Computed values

According to r2SCAN on r2SCAN+rVV10 geometries, a polar o-phase (Pca21) ZrO2 (001) film with 6 layers of metal ions and vacuum on both sides (polar axis c, 1×2 cell, with 2 × (OH⁻ added on the positive face and H⁺ added on the negative face), doped with 1 Be for Zr and 1 O vacancy per 53 Å² cell, dopants in the middle layers) (remark: not checked against measurements; includes a rearrangement of a face) has a dopant solution energy per Be atom, wurtzite BeO consumed and monoclinic ZrO2 released of 1.350 eV per Be.